Simulation summary

| Crystal | Space group | Method | ω_min at cell-doubling q-points (r2SCAN, negative if imaginary) [cm⁻¹] | Frequency of the top phonon branch at Γ at the r2SCAN level, ignoring LO-TO splitting [cm⁻¹] | Phonon ω_max (r2SCAN+vdW) [cm⁻¹] | r2SCAN+vdW most imaginary phonon frequency (negative, or 0 if there are no imaginary modes) [cm⁻¹] | Frequency ω of the softest q = 0 optical phonon (r2SCAN with a dispersion correction, imaginary values given as negative) [cm⁻¹] | Octahedral tilt frequency ω_tilt (r2SCAN+vdW, negative if imaginary) [cm⁻¹] |
|---|---|---|---|---|---|---|---|---|
| Cs2LiYI6 | Fm-3m | r2SCAN+rVV10, harmonic | -13 | 203 | 224 | -15 | -15 | -14.9 |